1. HfZrSn2O8 [C2]: HSE06 theoretical VBM–CBM gap 5.01 eV
2. Ni4CuAgAl6 [C2/m]: r²SCAN+rVV10 theoretical VBM–CBM gap 0.00 eV
3. MgAgInTe3 [Cm, No. 8]: PBEsol theoretical VBM–CBM gap 0.38 eV
4. omega-phase Nb: HISS theoretical VBM–CBM gap 0.00 eV; vs lab value: Nb (Im-3m): band gap = 0 eV (a metal, no gap)
5. NaZnCl3 [R-3], on the lattice of NaMnCl3: PBEsol theoretical VBM–CBM gap 3.94 eV
6. Ba3GeSn2O9 [P-3m1, No. 164]: HSE03 theoretical VBM–CBM gap 1.85 eV
7. ordered In0.5Ga0.25Al0.25As [Pmm2, No. 25]: PBEsol theoretical VBM–CBM gap 0.19 eV
8. zinc-blende BeSe, at 10 GPa: HSE06 theoretical VBM–CBM gap 3.27 eV; vs lab value: BeSe (adamantine, F-43m) at ambient pressure: band gap = 4.3 eV (300 K)
9. GaGe5 [P-6m2, No. 187]: LDA theoretical VBM–CBM gap 0.00 eV
10. K2ScRuO6 [Amm2, No. 38], keeping the K2TiRuO6 lattice: HSE06 theoretical VBM–CBM gap 0.00 eV
11. CsLi2VO4 [I-42m, No. 121]: MS2 theoretical VBM–CBM gap 3.50 eV
12. SrCa5Te6 [C2/m, No. 12]: HSE12+SOC theoretical VBM–CBM gap 2.31 eV
13. ordered LiIn0.5Al0.5Se0.5S1.5 [P1, No. 1], under biaxial strain of +0.8% in the (001) plane: M08-HX theoretical VBM–CBM gap 5.94 eV
14. Rb2MoCl4Br2 [I4/mmm, No. 139], keeping the Cs2MoCl4Br2 lattice: r2SCAN theoretical VBM–CBM gap 0.21 eV
15. AgAuAl2O4 [P-6m2], at 5 GPa: HSE06 theoretical VBM–CBM gap 1.47 eV
16. ZrAuHg4 [P6/mmm, No. 191]: AM05 theoretical VBM–CBM gap 0.00 eV
17. BaHfBi2 [R-3m, No. 166], under biaxial strain of -2% in the (0001) plane: HSE06 theoretical VBM–CBM gap 0.00 eV
18. Nb2Ni4Al3Ge3 [I4/mmm, No. 139]: HISS theoretical VBM–CBM gap 0.00 eV
19. ZrSeTe [C2/m, No. 12], uniaxially strained by +1.6% along [100], zero transverse strain: vdW-DF-cx theoretical VBM–CBM gap 0.00 eV
20. Zr3Al3Si2C4 [P-3m1, No. 164], keeping the Ti3Al3Si2C4 lattice: PBEsol theoretical VBM–CBM gap 0.00 eV
21. monoclinic Y2O3 [C2/m]: mTASK theoretical VBM–CBM gap 6.07 eV; vs lab value: Y2O3 (Ia-3): band gap = 5.6 eV (approximate value)
22. ZnZrRuRh [F-43m, No. 216]: PBEsol theoretical VBM–CBM gap 0.00 eV
23. CdSiPAs [I212121, No. 24]: HSE06 theoretical VBM–CBM gap 1.86 eV
24. MgO [P63mc]: HSE06 theoretical VBM–CBM gap 5.25 eV; vs lab value: MgO (Fm-3m): band gap = 7.8 eV (direct)
25. VIr7 [Fm-3m]: HSEsol theoretical VBM–CBM gap 0.00 eV
26. SiSe2 [Pa-3, No. 205]: HSE06+D3(BJ) theoretical VBM–CBM gap 0.00 eV; vs lab value: SiSe2 (phase not stated): band gap = 2.4 eV
27. HfPd2 [Fmmm]: TM theoretical VBM–CBM gap 0.00 eV
28. KInCl3 [R3, No. 146], under biaxial strain of +1% in the (0001) plane: GW (G₀W₀@HSE06) theoretical VBM–CBM gap 4.56 eV
29. MgAl2TiO6 [R3, No. 146], ε_[0001] = -3.6%, uniaxial: HSE06 theoretical VBM–CBM gap 5.14 eV
30. ordered InTa0.5Nb0.5O4 [P2, No. 3], under biaxial strain of +0.75% in the (010) plane: rMGGAC (remark: doubtful: the run may have ended in a false, metastable or unconverged electronic or spin state) theoretical VBM–CBM gap 4.02 eV
31. ordered In0.5Ga0.5S0.75Se0.25 [P3m1, No. 156]: r²SCAN50 theoretical VBM–CBM gap 4.30 eV
32. La2Cu2GeAl [P-6m2, No. 187]: HSE06 theoretical VBM–CBM gap 0.00 eV